tetragonal Zr₃Ge₂ (P4/mbm, #127) by GGA-PBEsol -> density of states within about 0.4 eV of the Fermi energy 0.705 states/eV per atom, Hill shear modulus 88.22 GPa, modulus of elasticity (Hill average) 217.2 GPa, elastic stiffness c11 267.2 GPa, elastic stiffness c12 67.03 GPa, elastic stiffness c13 86.45 GPa